DFT results

* Ba2Ga7Sn (space group P-4m2): r²SCAN elastic stiffness constant C11 74.2 GPa, elastic stiffness constant C12 46.4 GPa, elastic stiffness constant C13 31.7 GPa, elastic stiffness constant C33 95.8 GPa, elastic stiffness constant C44 47.2 GPa, elastic stiffness constant C66 34.4 GPa
* NiP4 (space group C2/m): r²SCAN elastic stiffness constant C11 249 GPa, elastic stiffness constant C12 87.0 GPa, elastic stiffness constant C13 53.7 GPa, elastic stiffness constant C22 131 GPa, elastic stiffness constant C23 88.8 GPa, elastic stiffness constant C33 172 GPa
* CaB5O8(OH)·H2O (space group P21/c): r2SCAN+rVV10 elastic stiffness constant C11 168 GPa, elastic stiffness constant C12 9.0 GPa, elastic stiffness constant C13 43.4 GPa, elastic stiffness constant C22 70.2 GPa, elastic stiffness constant C23 13.4 GPa, elastic stiffness constant C33 157 GPa
* ScTaS4 (space group C2/m): r2SCAN+rVV10 elastic stiffness constant C46 -18.5 GPa
* HfZr3Mo8 (space group R3m): r²SCAN elastic stiffness constant C11 287 GPa, elastic stiffness constant C12 157 GPa, elastic stiffness constant C13 152 GPa, elastic stiffness constant C33 292 GPa, elastic stiffness constant C44 60.2 GPa, elastic stiffness constant C14 -6.7 GPa
* Y3Se2S2 (space group C2/m): r2SCAN+rVV10 elastic stiffness constant C11 85.0 GPa, elastic stiffness constant C12 42.0 GPa, elastic stiffness constant C13 34.8 GPa, elastic stiffness constant C22 118 GPa, elastic stiffness constant C23 23.3 GPa, elastic stiffness constant C33 114 GPa
* Yb(IO3)3·2H2O (space group P-1): r2SCAN+rVV10 elastic stiffness constant C11 99.7 GPa, elastic stiffness constant C12 17.5 GPa, elastic stiffness constant C13 24.7 GPa, elastic stiffness constant C22 44.7 GPa, elastic stiffness constant C23 13.2 GPa, elastic stiffness constant C33 75.7 GPa
* La2Pt4P3 (space group I-4m2): r²SCAN elastic stiffness constant C11 240 GPa, elastic stiffness constant C12 102 GPa, elastic stiffness constant C13 103 GPa, elastic stiffness constant C33 254 GPa, elastic stiffness constant C44 50.1 GPa, elastic stiffness constant C66 32.9 GPa
* CdP2 (space group P21/c): r²SCAN elastic stiffness constant C44 18.2 GPa, elastic stiffness constant C55 33.0 GPa, elastic stiffness constant C66 38.7 GPa, elastic stiffness constant C15 -2.6 GPa, elastic stiffness constant C25 5.4 GPa, elastic stiffness constant C35 1.8 GPa
* CaCu2BS4 (space group I-42m): r²SCAN elastic stiffness constant C11 158 GPa, elastic stiffness constant C12 70.3 GPa, elastic stiffness constant C13 64.3 GPa, elastic stiffness constant C33 76.8 GPa, elastic stiffness constant C44 39.2 GPa, elastic stiffness constant C66 43.6 GPa
* paracostibite (cobalt antimony sulfide): r²SCAN elastic stiffness constant C44 73.5 GPa, elastic stiffness constant C55 80.6 GPa, elastic stiffness constant C66 84.0 GPa
* CrMn6SnN2 (space group P4/mmm): r²SCAN elastic stiffness constant C11 205 GPa, elastic stiffness constant C12 42.6 GPa, elastic stiffness constant C13 61.7 GPa, elastic stiffness constant C33 206 GPa, elastic stiffness constant C44 60.5 GPa, elastic stiffness constant C66 58.8 GPa
* Ca3LaSi8 (space group P-4m2): r²SCAN elastic stiffness constant C11 110 GPa, elastic stiffness constant C12 40.0 GPa, elastic stiffness constant C13 39.2 GPa, elastic stiffness constant C33 195 GPa, elastic stiffness constant C44 48.4 GPa, elastic stiffness constant C66 36.9 GPa
* V2SeS3 (space group C2/m): r2SCAN+rVV10 elastic stiffness constant C11 43.3 GPa, elastic stiffness constant C12 21.4 GPa, elastic stiffness constant C13 35.6 GPa, elastic stiffness constant C22 131 GPa, elastic stiffness constant C23 25.4 GPa, elastic stiffness constant C33 58.9 GPa
* thallium(I) arsenate (Tl3AsO4) (space group P63): r²SCAN elastic stiffness constant C11 16.3 GPa, elastic stiffness constant C12 3.1 GPa, elastic stiffness constant C13 9.5 GPa, elastic stiffness constant C33 31.5 GPa, elastic stiffness constant C44 13.5 GPa
* C10H7BrClNO (space group P-1): r2SCAN+rVV10 elastic stiffness constant C44 7.0 GPa, elastic stiffness constant C55 10.9 GPa, elastic stiffness constant C66 7.1 GPa, elastic stiffness constant C14 0.9 GPa, elastic stiffness constant C15 2.4 GPa, elastic stiffness constant C16 3.3 GPa